DFT results

Calculations on the fcc Al Σ5(001) twist GB with Ti solute (sitting substitutionally on Al positions, solute excess counted as 1.25 solute atoms per nm²) with r2SCAN (remark: the solute changed the boundary's structure) yield a shortest Ti–Al interatomic distance of 2.75 angstrom and a normal expansion relative to the clean grain boundary of -0.01 angstrom.